DFT results

compound	case	theory	remark	result
a free-standing (112) film of 8 cation layers cut from tetragonal (P42/nmc) ZrO2	indexed on a 3.6 × 3.6 × 5.2 Å cell, with 3 HF taken up on each face per 37 Å² cell	LDA on r2SCAN+rVV10 geometries	not checked against measurements; it may have no barrier to the lower form; sensitive to the arrangement of H; only metastable	magnitude of the vacuum potential step across the slab 0.01 eV
free-standing (100) slab of monoclinic (P21/c) Hf0.5Zr0.5O2 with 6 cation layers	Hf and Zr in alternate planes, with 2 H2O taken up on each face per 27 Å² cell	PBEsol on r2SCAN+rVV10 geometries	not checked against measurements; sensitive to the arrangement of H	magnitude of the vacuum potential step across the slab 0.00 eV
freestanding polar orthorhombic (Pmn2_1) HfO2 (110) slab with 5 cation layers	indexed on a 3.4 × 5.1 × 3.8 Å cell, with 1 HF taken up on each face per 47 Å² cell	r2SCAN on r2SCAN+rVV10 geometries	not checked against measurements; sensitive to the arrangement of H	magnitude of the vacuum potential step across the slab 0.00 eV
unsupported (100) thin film of I41/amd anatase TiO2 with a thickness of 8 metal-atom layers	2×1 cell, with 10 H2O taken up on each face per 72 Å² cell	r2SCAN+rVV10	not checked against measurements; some molecules are loosely bound and turn easily; sensitive to the arrangement of H	magnitude of the vacuum potential step across the slab 0.00 eV; change in ionization potential relative to the bare film (from the bulk VBM, averaged over both surfaces) -1.03 eV